DFT results

Task: estimate the PBE result for BiRuAl2O6 (R3) (at 5 GPa).
Answer: DOS within ~0.2 eV of E_F 0.422 states/eV per atom, spin polarisation of the electronic states near the Fermi level -93.59 % and highest spin moment of any atom 0.728 μB

Q: What does PBE give for FeCo2Cu (P4/mmm)?
A: The DOS within ~0.2 eV of E_F is 0.691 states/eV per atom, the Fermi-surface average of v_F is 3.528 10⁵ m/s, the spin polarisation of the electronic states near the Fermi level is -50.21 % and the highest spin moment of any atom is 2.682 μB.

Task: estimate the PBEsol result for a two-dimensional crystal of ZrSnSe4.
Answer: DOS within ~0.2 eV of E_F 0.195 states/eV per atom

Task: estimate the PBE result for Ti2Sn (P63/mmc) (ε_biax = +1% in the (0001) plane, all other strains zero) (remark: doubtful).
Answer: DOS within ~0.2 eV of E_F 0.621 states/eV per atom

As measured, unstrained MnSi (cubic B20, P213) has an ordered moment of 0.4 μB (for Mn, helimagnetic ordered state).
Task: estimate the PBEsol result for B20 manganese silicide (P213) (uniaxial strain ε = +3% along [110]).
Answer: DOS within ~0.2 eV of E_F 0.685 states/eV per atom, spin polarisation of the electronic states near the Fermi level -46.24 % and highest spin moment of any atom 1.075 μB

Task: estimate the LDA (VWN) result for Ti (titanium) (Im-3m).
Answer: DOS within ~0.2 eV of E_F 2.012 states/eV per atom and Fermi-surface average of v_F 3.313 10⁵ m/s

Task: estimate the MS2 result for a two-dimensional crystal of HfZrAs2Br2 (remark: doubtful).
Answer: DOS within ~0.2 eV of E_F 0.185 states/eV per atom

Task: estimate the r2SCAN result for α-elemental tin (uniaxial strain ε = +1.5% along [111]).
Answer: DOS within ~0.2 eV of E_F 0.031 states/eV per atom

Task: estimate the PBE result for GeTiCSn (Pmm2).
Answer: DOS within ~0.2 eV of E_F 0.625 states/eV per atom

Q: What does optB88-vdW give for TiNbAl6 (C2/m)?
A: The DOS within ~0.2 eV of E_F is 0.343 states/eV per atom.

Task: estimate the LAK result for SnPtTe4 (P2/m) (uniaxial strain ε = +1.2% along [010]).
Answer: DOS within ~0.2 eV of E_F 0.312 states/eV per atom

Q: What does RPBE give for Ta2SiGe3 (Amm2) (on the lattice of W2SiGe3)?
A: The DOS within ~0.2 eV of E_F is 0.272 states/eV per atom.

Q: What does rev-vdW-DF2 give for W2MoGeSi5 (Cm)?
A: The DOS within ~0.2 eV of E_F is 0.097 states/eV per atom.

Task: estimate the WC result for LuNi5 (P6/mmm) (+2.4% biaxial strain in the (11-20) plane, other dimensions held).
Answer: DOS within ~0.2 eV of E_F 1.024 states/eV per atom, spin polarisation of the electronic states near the Fermi level -34.16 % and highest spin moment of any atom 0.370 μB

Q: What does LDA give for SrBaPb2S6 (I-42m) (pressurized to 2 GPa) (remark: doubtful)?
A: The DOS within ~0.2 eV of E_F is 0.087 states/eV per atom.

Task: estimate the LDA result for anti-NiAs-type niobium(III) nitride.
Answer: DOS within ~0.2 eV of E_F 0.203 states/eV per atom and Fermi-surface average of v_F 4.751 10⁵ m/s

Q: What does PBE give for MgZrH6 (R-3m) (remark: doubtful: the k-mesh, or the interpolation on it, may be too coarse)?
A: The DOS within ~0.2 eV of E_F is 0.043 states/eV per atom.

Task: estimate the LDA result for elemental silicon-II.
Answer: DOS within ~0.2 eV of E_F 0.363 states/eV per atom and Fermi-surface average of v_F 12.56 10⁵ m/s

Q: What does PBEsol give for MgAuF3 (Pm-3m)?
A: The DOS within ~0.2 eV of E_F is 0.710 states/eV per atom.

Q: What does LDA give for RbC8 (P6/mmm) (-1% uniaxial strain along [0001])?
A: The DOS within ~0.2 eV of E_F is 0.234 states/eV per atom, the energy relative to the unstrained structure is 0.268 meV atom⁻¹ and the uniaxial stress (tension positive) is -0.506 GPa.

Q: What does PBE give for HfWTe8 (P422)?
A: The DOS within ~0.2 eV of E_F is 0.308 states/eV per atom.

Experiment gives PtFe (CuAuI type, P4/mmm) an ordered moment of 2.8 μB (for Fe, 300 K, atomically ordered).
Q: What does LDA give for PtFe (Pm-3m) (remark: not the ground state)?
A: The DOS within ~0.2 eV of E_F is 1.487 states/eV per atom, the Fermi-surface average of v_F is 2.897 10⁵ m/s, the spin polarisation of the electronic states near the Fermi level is -79.90 % and the highest spin moment of any atom is 2.782 μB.

Q: What does PBEsol give for a two-dimensional crystal of CuNiO4?
A: The DOS within ~0.2 eV of E_F is 0.557 states/eV per atom, the spin polarisation of the electronic states near the Fermi level is 44.30 % and the highest spin moment of any atom is 0.271 μB.

Q: What does LAK give for Ta2VN3 (P-6) (-1.5% biaxial strain in the (0001) plane) (remark: doubtful)?
A: The DOS within ~0.2 eV of E_F is 0.154 states/eV per atom.